When RuO4 adsorbed on a full inhibitor layer of HCOOH (bound by HCOOH + OH* → CHO2* + H2O; 4.1 per nm²) on a-SiO₂ with a surface OH coverage of 4.1 per nm² (1.45 nm² supercell) is calculated with transition-state theory on r2SCAN+rVV10 (remark: not checked against measurements; one patch of a glass that a learned potential made; the slab has a lower form; with estimated vibrations), the Arrhenius activation energy for molecular desorption (250 °C) is 0.62 eV, the log10 of the pre-exponential factor for molecular desorption in s⁻¹ at 250 °C is 15.4, the log10 of the first-order rate constant for molecular desorption in s⁻¹ at 150 °C is 8.0, the log10 of the first-order rate constant for molecular desorption in s⁻¹ at 250 °C is 9.5 and the log10 of the first-order rate constant for molecular desorption in s⁻¹ at 350 °C is 10.4. When (cyclopentadienyl)tris(dimethylamido)hafnium adsorbed on a full inhibitor layer of pyridine (bound by pyridine → pyridine*; 2.5 per nm²), less one molecule per cell, on bare Ru(0001) surface (1.57 nm² supercell) is calculated with transition-state theory on optB88-vdW//r2SCAN+rVV10 (remark: not checked against measurements; with estimated vibrations), the Arrhenius activation energy for molecular desorption (250 °C) is 1.78 eV, the log10 of the first-order rate constant for molecular desorption in s⁻¹ at 150 °C is 2.6, the log10 of the first-order rate constant for molecular desorption in s⁻¹ at 250 °C is 6.7 and the log10 of the first-order rate constant for molecular desorption in s⁻¹ at 350 °C is 9.4.